Q: What does DFT (LDA) give for a (0 1 0) slab of orthorhombic Fe3Co (Immm) (4.0 Å slab)?
A: The density of states within about 0.2 eV of the Fermi level is 0.967 states/eV per atom, the spin polarisation near the Fermi level is -64.01 % and the largest spin moment on one atom is 2.820 μB.